DFT results

When YAlF6 (Fm-3m) is calculated with HSE06, the calculated lowest direct band-gap energy E_dir is 9.560 eV. We ran HSE06+D3(BJ) on W3MoSO7 (Pm) and found that its calculated band gap Eg is 1.22 eV. We ran r2SCAN+D3(BJ) on Cs2Na2OAt2 (I4/mmm) and found that its ΔEf is -1.47 eV per atom. We ran PET-OMat-S (machine-learned potential) on In5GaP5As (P3m1) (+2% biaxial strain in the (11-20) plane, other dimensions held) and found that its E_strain is 8.867 meV per atom and its mean biaxial stress (tension positive) is 2.589 GPa. When In3SbSe2 (Immm) (at 0.5 GPa) is calculated with r2SCAN, the cell parameter a is 4.175 angstrom, the lattice parameter b is 5.921 angstrom, the lattice constant c is 12.59 angstrom, the density is 6.662 g/cm^3, the average nearest-neighbor distance ⟨dNN⟩ is 2.892 angstrom and the ⟨dNN⟩ (Se site, 6-fold coordination) is 2.954 angstrom. We ran HSE06 on Al2NP (P3m1) (+0.5% biaxial strain in the (0001) plane) and found that its calculated lowest direct band-gap energy E_dir is 0.715 eV. When BaZnNiGa (R3m) is calculated with r2SCAN, the ρλ perpendicular to the c-axis is 12.49 10⁻¹⁶ Ω m² and the out-of-plane (c-axis) ρλ product is 44.18 10⁻¹⁶ Ω m². When VF5 (P4/n) (at 6 GPa) is calculated with vdW-DF2, the lowest optical-branch frequency at the BZ center (negative for an imaginary mode) is 117.1 1/cm. We ran r2SCAN+rVV10 on Fe3PbSb2 (P-6m2) and found that its net spin moment is 1.42 Bohr magnetons per atom. We ran MACE-MPA-0 (machine-learned potential) on Heusler TiFe2Sn (remark: without LO-TO splitting) and found that its highest optical phonon frequency at Γ is 244 1/cm. When Si2CGe (P-4m2) (at 7.5 GPa) is calculated with PET-MAD-S 1.6 (machine-learned potential), the average volume per atom is 14.2 Å3/atom. When YScAl2N4 (R3m) is calculated with mBJ, the calculated lowest direct band-gap energy E_dir is 2.020 eV. We ran RPA@r2SCAN on Li4PoTe (P4/mmm) and found that its alloy formation enthalpy from the Fm-3m parent compounds Li2Po and Li2Te is 3.123 meV per atom. We ran LDA on HfZrS4 (C2/m) (-4.5% uniaxial strain along [010], other dimensions held) and found that its calculated lowest direct band-gap energy E_dir is 0.412 eV. We ran optPBE-vdW on TiTe3 (P21/m) and found that its density of electronic states g(E) within roughly 0.4 eV on either side of the Fermi level is 0.404 states/eV per atom. When Tl4I3Cl (Cm) is calculated with r2SCAN+rVV10, the maximum phonon frequency at Γ (simulation cell) is 117.3 1/cm and the alloy formation enthalpy from the Cmcm parent compounds TlI and TlCl is 21.68 meV per atom. When Zn2SnSiO6 (R3) is calculated with DD-r2SCANH+SOC, the calculated lowest direct band-gap energy E_dir is 5.708 eV. When TaVPt6 (Cmmm) is calculated with PET-OMat-S (machine-learned potential), the lowest optical-branch frequency at the BZ center (negative for an imaginary mode) is 47.78 1/cm. We ran HSEsol on Hf3TaN3 (R3m) and found that its average volume per atom is 12.6 Å3/atom. When TiW2Ga (P4/mmm) is calculated with PBEsol, the ΔEf is -0.06 eV per atom. We ran r2SCAN+rVV10 on Sn2TaSe4Te2 (P3m1) and found that its ΔEf is -0.42 eV per atom. We ran PBEsol on Y4ZnAl (P4/mmm) and found that its lowest optical-branch frequency at the BZ center (negative for an imaginary mode) is 69.83 1/cm. We ran PBEsol on CdBeZn2S4 (P3m1) (on the lattice of MgBeZn2S4) and found that its lowest optical-branch frequency at the BZ center (negative for an imaginary mode) is 40.13 1/cm. We ran r2SCAN on CsNaOsO4 (I-4) (remark: without LO-TO splitting) and found that its highest optical phonon frequency at Γ is 899 1/cm. When In4GaAsBi4 (R3m) (on the lattice of In4GaAsSb4) is calculated with r2SCAN, the average nearest-neighbor distance ⟨dNN⟩ is 2.723 angstrom and the ⟨dNN⟩ (Bi site, 4-fold coordination) is 2.794 angstrom. When HfZr2Ru3 (P4/mmm) (-4.5% uniaxial strain along [001], other dimensions held) is calculated with r2SCAN, the average nearest-neighbor distance ⟨dNN⟩ is 2.770 angstrom, the d_min(Hf–first shell) is 2.765 angstrom and the first-shell Hf bond distance (max.) is 2.765 angstrom. We ran HSE06 on Pb5SnTe6 (C2/m) and found that its calculated lowest direct band-gap energy E_dir is 0.925 eV and its hole effective mass (harmonic mean over directions) is 0.121 m0. When MgHf3N (Pm-3m) is calculated with PBEsol, the average volume per atom is 17.3 Å3/atom. When SrLa2S2H4 (I4/mmm) is calculated with SOGGA, the lowest optical-branch frequency at the BZ center (negative for an imaginary mode) is 74.74 1/cm, the mean electronic dielectric constant ε∞ is 6.706 and the mean long-wavelength refractive index is 2.590. When HgBeZn2S4 (R3m) is calculated with mTASK, the calculated band gap Eg is 2.27 eV. We ran PBEsol on TiNb3V2Bi2 (I4mm) and found that its density of electronic states g(E) within roughly 0.4 eV on either side of the Fermi level is 0.812 states/eV per atom, its Voigt–Reuss–Hill shear modulus is 42.99 GPa, its Young's modulus (Voigt–Reuss–Hill average) is 117.3 GPa, its maximum phonon frequency at Γ (simulation cell) is 253.5 1/cm, its alloy formation enthalpy from the P4/mmm parent compounds Ti2VBi and Nb2VBi is -2.306 meV per atom and its Poisson's ratio (Voigt–Reuss–Hill average) is 0.365. We ran PET-OMat-S (machine-learned potential) on D022 TaAl3 (remark: without LO-TO splitting) and found that its highest optical phonon frequency at Γ is 348 1/cm.